When a Hf atom (bonded to 7 O at 2.02 to 2.71 Å; bonded to the added O; 1.6 Å into the amorphous HfO2 from the interface) at interstitial O (charge 0; 1.8 Å into the amorphous HfO2 from the interface) in a stack of a-HfO$_{2}$-coated a-SiO$_{2}$ is calculated with r²SCAN ΔSCF on HSE06 geometries (remark: atoms' shifts narrowly missed their lab check; one small model of the interface; includes a wider rearrangement of the stack; atoms move off their sites; the frozen core made Hf's shifts 21% too large in test molecules), the core-level Hf 4f binding-energy shift (relative to the mean line inside the amorphous HfO2 without the defect) is -0.01 eV.
When the reaction in which peracetic acid oxidizes the Si–Ge bond of the SiGe model cluster Si(OH)$_{3}$–Ge(SiH$_{3}$)$_{3}$ in water (1 M etchant, +3 explicit H2O, multi-step oxidation) is calculated with ωB97M-V/C-PCM//B3LYP-D4 (remark: this method missed its lab check; the change with temperature is unreliable; ωB97M-V's barriers for Ge and SiGe are far above those from measured etch rates), the log10 of the Eyring rate per bond in s⁻¹ (80 °C, 1 mol/L of etchant) is -0.8.
We ran HSE06 ΔSCF on r²SCAN+rVV10 geometries on a C atom (in C2H7O2Si; bonded to 3 H and Si) of the adsorbed product of the step O-SiMe(OMe)2* + H2O → O-SiMe(OH)(OMe)* + MeOH (earlier: SiMe(OMe)3 binds at O-H and loses OMe as MeOH) on OH-terminated amorphous SiO$_{2}$ (4.1 OH nm⁻²) (adsorption density 0.69 nm⁻²) (remark: not checked against measurements; one small patch, and a learned potential made the glass; the surface is metastable, as it has a lower form; the product may have lower forms) and found that its core-level C 1s binding-energy shift (relative to C bonded to 3 H and Si in gaseous SiMe(OMe)3) is 0.05 eV.
We ran G0W0@ωB97X-D3(BJ)//ωB97X-D3(BJ) on gaseous C3F8 (name: octafluoropropane) and found that its binding energy of occupied level 7 (counted from the highest, with levels of like energy grouped) is 18.1 eV.
We ran r²SCAN+rVV10 on the etch step (*Ge)GeH(OH)2 + HF(g) → *GeH + GeHF(OH)2(g) (HF breaking the last Ge-Ge back bond) on H-Ge(111) surface with each top Ge atom singly terminated (1.25 nm² surface cell) (remark: its k-points omit Γ, so the gap may be too wide) and found that its lowest unoccupied level of the slab (after the step, with any gaseous product gone, relative to vacuum) is -3.20 eV.
We ran r²SCAN+rVV10 on the reaction Nb-O + H2 → Nb-H + H-O of one molecule with one Nb-O bond in amorphous Nb$_{2}$O$_{5}$ network (single typical site: bond length 1.86 Å, Nb under attack with 6 O neighbors, departing O with 2 Nb neighbors and a bond angle of 145°) (remark: a learned potential made the glass) and found that its zero-point correction to the energy of the molecule beside the bond before it reacts (relative to the free gas and the empty glass) is 0.12 eV.
We ran r²SCAN on fluorine trapped by the vanadium vacancy in vanadium mononitride in P$\bar{6}$m2, #187 (F coordinated by 2 V and 4 N) (remark: not checked against measurements) and found that its binding energy of interstitial F to the vacancy (positive if they attract, without zero-point energy) is 2.34 eV and its binding energy of interstitial F to the vacancy (positive if they attract, with zero-point energy) is 2.37 eV.
We ran dielectric-dependent range-separated hybrid r²SCAN on an intralayer Mo interstitial in free-standing monolayer MoSi$_{2}$N$_{4}$ (remark: a charge is only barely stable; such values missed their lab check) and found that its transition level above valence band (+2/+1) is 0.11 eV, its transition level below conduction band (+2/+1) is 2.74 eV and its transition level relative to the vacuum level (+2/+1) is -5.92 eV.
We ran LAK on r²SCAN geometries on a Zn atom (bonded to 4 O; 2.54 Å from the defect) at interstitial H (charge +1; as a hydroxyl; nearest metals In at 2.4 Å, Zn at 2.5 Å, Zn at 2.6 Å, In at 2.6 Å and In at 2.6 Å) in amorphous In-Ga-Zn oxide (In:Ga:Zn = 3:1:1) (remark: such values missed their lab check; a learned potential made the glass) and found that its quadrupole coupling C_Q of ⁶⁷Zn is 25.0 MHz.
We ran PBEsol ΔSCF on r²SCAN+rVV10 geometries on a Hf atom (bonded to 3 N, H and C, and to Ta of the surface) of intact adsorbed HfCp(NMe2)3 on bare Ta(110) surface (adsorption density 0.81 nm⁻²) (remark: its lab check passed, but had no case like this; partly dissociated, with a bond stretched by over 18%; its calibration, in a metal, may not carry over; less sure for a transition metal in a compound) and found that its core-level Hf 4f7/2 binding energy (from the Fermi level, calibrated to one measured line) is 15.00 eV.
We ran r²SCAN on an O atom (neighbours In at 2.00 Å (which has 5 O), In at 2.04 Å (5 O), In at 2.10 Å (5 O); 2.44 Å from the defect) at an O vacancy holding two H (charge 0; as two H on metals; the missing O was bonded to 1 In, 1 Ga and 2 Zn; nearest metals Ga at 1.6 Å, Zn at 1.9 Å, In at 2.5 Å, Zn at 2.7 Å and Zn at 3.4 Å) in amorphous In-Ga-Zn oxide (In:Ga:Zn = 4:2:3) (remark: such values missed their lab check; a learned potential made the glass) and found that its quadrupole coupling C_Q of ¹⁷O is 5.58 MHz and its field-gradient asymmetry η is 0.48.
When Mg on Si's site next to S on C's site in 4H-SiC in P63mc (4H polytype, charge +1, spin 1/2, on the quasi-cubic site of C and the quasi-cubic site of Si, about C1 symmetry, nucleus: C with 3 Si at 1.81 to 1.84 Å and 1 Mg at 2.03 Å, 3.54 Å from the atom with the most spin) is calculated with r²SCAN on HSE06 geometries (remark: in a test radical the isotropic part was over 25% off the all-electron value), the isotropic ¹³C hyperfine coupling a is 19.1 MHz and the axial ¹³C hyperfine coupling b (A∥ = a + 2b) is 14.8 MHz.
We ran ωB97X-D3(BJ) on the initial complex formed between NiCl$_{2}$ and CH$_{3}$CH$_{2}$OH in the gas phase before protolytic cleavage to Ni(CH$_{3}$CH$_{2}$O)Cl and HCl (total spin 1) and found that its entropy at 298 K and 1 bar relative to the separated reactants is -136.5 J/(mol K), its total Hirshfeld charge on the first reactant's atoms is -0.23 e and its net spin population on the first reactant's atoms is 1.94.
When the band of the Si-N stretch of NH2 bonded to Si (one mode per cell) at the reacting site after the step N-H* + SiMe3Cl → N-SiMe2Cl* + CH4 on NH$_{2}$/NH-terminated β-Si$_{3}$N$_{4}$(0001) (6.0 NH$_{2}$ nm⁻², 6.0 NH nm⁻²) (cell area 1.5 nm²) is calculated with HSE06-D3(BJ) (remark: such values missed their lab check in r2SCAN+rVV10; the product may have lower forms), the harmonic wavenumber is 863 cm-1.
When O-site N near the a-Al$_{2}$O$_{3}$/a-InGaZnO$_{4}$ interface (0.6 Å into the amorphous InGaZnO4 from interface 2, at a site bonded to 1 Al + 1 Ga + 1 In, Fermi level at the VBM of amorphous InGaZnO4, against N2 molecules and O2 molecules) is calculated with HISS (remark: one site in one model; includes a wider rearrangement of the stack; not converged with the cell's size; an unsure charge correction; its depth differs with its charge; not checked against measurements), the formation energy (charge +5) is -6.23 eV and the formation energy (charge +4) is -4.00 eV.
We ran HSE06 on Vac$_{O}$-Nb$_{Zr}$ in monoclinic zirconium dioxide in P2$_{1}$/c, #14 (charge -1, spin 1, on the O site with 4 Zr at a mean 2.21 Å, about C1 symmetry, nucleus: Zr with 6 O at 2.01 to 2.32 Å, 3.3 Å from the atom with the most spin) (remark: hardly checked against measurements for such a metal; the isotropic part is numerically unsure by about 3 MHz; the isotropic part lacks core polarization) and found that its principal ⁹¹Zr hyperfine value (smallest in size) is 5.78 MHz, its principal ⁹¹Zr hyperfine value (middle in size) is 5.87 MHz and its principal ⁹¹Zr hyperfine value (largest in size) is 9.41 MHz.